Simulation summary

orthorhombic NbPdSi (Pnma, No. 62) by GGA-PBEsol -> DOS near EF (about ±0.4 eV) 0.567 states/eV per atom
orthorhombic YZn2Ge2 (Cmcm, No. 63), (001) face, 4.0 Å thick layer by r2SCAN meta-GGA -> calculated band-gap energy 0.0 eV
cubic TiW3 (Fm-3m, No. 225), neutral Ti-on-W antisite defect (Ti_W) (next to 8 W), W-rich environment, 32 atoms per supercell by vdW-DF-cx -> defect formation enthalpy ΔHf 0.9 eV
cubic CoPt3 (Pm-3m, No. 221) by GGA-PBEsol -> DOS near EF (about ±0.4 eV) 1.331 states/eV per atom, DOS spin polarization near EF -42.68 %, largest single-site spin moment (m_max) 1.944 μ_B; vs observed: ordered moment 1.64 μB (L1_2 ordered, for Co, bulk, chemically ordered, polarized neutron scattering)
K2ZnO2 (Ibam), Rb substituting for K, 1 in 12 by GGA-PBEsol -> calculated largest energy gap near the Fermi level 2.103 eV, calculated gap between the highest occupied and lowest unoccupied levels 2.103 eV
MoOCl4 (I4), P substituting for O, 1 in 4 by DFT-LDA -> total magnetic moment per cell 1 μ_B, largest single-site spin moment (m_max) 0.191 μ_B
rhombohedral Mg2CdZn2Se5 (R3m, No. 160), (11-20) face, 8.2 Å thick layer by r2SCAN meta-GGA -> E_vac − E_VBM 6.1 eV
B2 VRu, Ge on the vanadium site (Ge_V), x_Ge = 25% by optB88-vdW -> DOS spin polarization near EF 52.40 %, total magnetic moment per cell 2.55 μ_B, largest single-site spin moment (m_max) 0.868 μ_B
tetragonal Y5AuSe4 (I4/m, No. 87), (100) face, 13.6 Å thick layer by r2SCAN meta-GGA -> work function φ 2.8 eV
Na4MgSi2Se6 (C2), neutral Na vacancy (site 3 of 4), 26-atom cell, from the pure elements by r2SCAN meta-GGA -> defect formation enthalpy ΔHf 3.2 eV
Ca6AlFeO2 (Fm-3m) by r2SCAN meta-GGA (remark: doubtful) -> magnetization M 0.3 Bohr magnetons per atom
monoclinic Pd11SiIn4 (C2, No. 5), distant pair by r2SCAN meta-GGA -> closest separation of the Si atom pair 5.026 angstrom